First-principles data

At the ωB97M-V/SMD//B3LYP-D4 level, the second saddle point on the path by which water cleaves the Si–N bond of the SiCN model compound Si(CH3)(NH2)2-NHSiH3 in aqueous solution (3 further explicit waters, in pure water, associative path; at this point: H transfer) shows a Si-N Wiberg bond order (bond to the leaving group) of 0.50, an intrinsic atomic orbital charge on the central Si of 1.66 e and an intrinsic atomic orbital charge on the leaving N of -1.02 e.
At the LAK on r²SCAN geometries level, a Zn atom (bonded to 4 O; 3.52 Å from the defect) at interstitial H (charge -1; as a hydroxyl; nearest metals Zn at 2.1 Å, Zn at 2.3 Å, Ga at 2.3 Å, In at 2.7 Å and In at 3.0 Å) in a-InGaZnO (In:Ga:Zn = 2:1:1) (remark: such values missed their lab check; a learned potential made the glass; it may ionize in a larger cell; metals trap two of the electrons, and in HSE06 such forms are almost never as stable as charge +1; the sign means little, as η is near 1) shows a quadrupole coupling C_Q of ⁶⁷Zn of -24.7 MHz.
At the HSE06 on r²SCAN geometries level, an O atom (bonded to 2 In, 1 Ga and 1 Zn; 2.74 Å from the defect) at an O vacancy holding two H (charge 0; as two H on metals; the missing O was bonded to 2 In, 1 Ga and 1 Zn; nearest metals In at 2.0 Å, Ga at 2.3 Å, In at 2.5 Å, Zn at 2.5 Å and Zn at 3.4 Å) in low-density amorphous InGaZnO4 (4.75 g/cm³) (remark: such values missed their lab check; a learned potential made the glass) shows a quadrupole coupling C_Q of ¹⁷O of 2.77 MHz.
At the LDA on r²SCAN+rVV10 geometries level, Ca replacing Al at the 180° (10-10) DW in wurtzite-phase AlN (inversion domain boundary of zigzag IDB* type, charge state -1, wall area per defect 93 Å²) (remark: not checked against measurements; uncorrected for its images' field, which can attract the wall) shows a binding energy to the wall (positive if they attract) of 0.154 eV and a size of its energy difference between the two domains of 0.000 eV.
According to ωB97M-V//ωB97X-D3(BJ), gaseous WO(NMe2) (name: (dimethylamido)oxotungsten) (remark: a ground state's spin is unsure) has a W 6s share of the extra electron's orbital in the relaxed anion of 63 %, a W 5d share of the extra electron's orbital in the relaxed anion of 25 %, a share of the extra electron's orbital in the relaxed anion that lies outside the free atoms' occupied shells of 6 % and a root-mean-square radius of the extra electron's orbital in the relaxed anion of 2.1 Å.
At the r²SCAN level, Pb on Nb's site in Nb [Im-3m] shows a relaxation volume (216-site supercell) of 5.5 Å³, a distance from the defect atom to the nearest Nb atom of 2.97 Å and a Bader charge of the Pb defect atom of -0.97 e.
According to B3LYP-D4/C-PCM, the fifth transition state in the aqueous oxidation of the Ga-As bond of GaCl2(H2O)-AsH2 (a cluster model of GaAs) by Br2 (3 further explicit waters, etchant at 1 mol/L, multistep oxidation; at this point: H transfer) has a Ga-As distance (bond to the leaving group) of 2.553 Å and a magnitude of the imaginary frequency of 401 cm-1.
At the r²SCAN+rVV10 level, the reaction Si-N + HF → Si-F + H-N of one molecule with one Si-N bond in amorphous Si2N2O (at one 1.73 Å bond picked for a low transition state, with the attacked Si bonded to 3 O and 1 N, and the leaving N to 3 Si at angles of 116° and 123° to the bond) (remark: this method missed its lab check on reaction energies; a learned potential made the glass; the attacked bond doesn't fully break) shows a free energy of reaction (each gas at 1 bar, 25 °C) of 0.03 eV, a free energy of reaction (each gas at 1 bar, 400 °C) of 0.63 eV and a free energy of reaction (each gas at 1 bar, 900 °C) of 1.41 eV.
At the optB88-vdW//rev-vdW-DF2 level, CH3CH(CH2)CH3 adsorbed on Al/Rh-terminated RhAl(110) (slab area 1.01 × 10⁻¹⁴ cm² per cell) (remark: not checked against measurements; a forced packing, past saturation) shows a mean formation energy per adsorbate (6.9 per nm², against CH4(g) and H2(g)) of 3.68 eV.
According to r²SCAN on r²SCAN+rVV10 geometries, an I atom (in HfI3; bonded to Hf, and to Al of the surface; one of 3 alike) of reacted HfI4 (split into HfI3 (on Al and O) and I (on Al)) on pristine α-Al2O3(0001) (adsorbed at a surface density of 0.73 × 10¹⁴ per cm²) (remark: other products may be lower) has a Bader charge of I (ground state) of -0.63 e, a Bader charge of I (with the core hole, counting its charge) of 0.07 e and an adsorbate's gain of Bader electrons with the core hole (which overstates the charge transfer) of 0.22.
At the transition-state theory on optB88-vdW//r²SCAN+rVV10 level, the reaction Ru(tmm)(CO)3 → RuC7H6O3* (in which the surface's Si-N bond parts; Ru(tmm)(CO)3 = tricarbonyl(trimethylenemethane)ruthenium) on a-Si3N4 with 4.3 F/nm² and 4.3 NH/nm² (supercell area 1.16 nm², p_gas = 10 Pa) (remark: r2SCAN+rVV10 missed its lab check on sticking probabilities; its edge-sharing tetrahedra may be unusually reactive; one patch of a glass that a learned potential made; the slab has a lower form; with estimated vibrations) shows a log10 of the rate constant of the reaction from the adsorbed state in s⁻¹ (250 °C) of -6.6.
According to HSE06 ΔSCF on r²SCAN geometries, an In atom (with a share of the trapped electrons; neighbours O at 2.08, 2.17, 2.21 and 2.29 Å; nearest metal In at 2.82 Å; 2.67 Å from the defect) at interstitial H (charge -1; as a hydroxyl; nearest metals Zn at 2.4 Å, Ga at 2.5 Å, In at 2.7 Å, In at 2.7 Å and In at 2.7 Å) in a-InGaZnO (In:Ga:Zn = 2:1:3) (remark: not checked against measurements; a learned potential made the glass; metals trap two of the electrons, and in HSE06 such forms are almost never as stable as charge +1; includes a lasting rearrangement of the glass; without the cell's charged background, about 0.2 eV higher per unit of positive charge) has a core-level In 3d binding-energy shift (relative to its element's mean in the defect-free film) of -0.09 eV.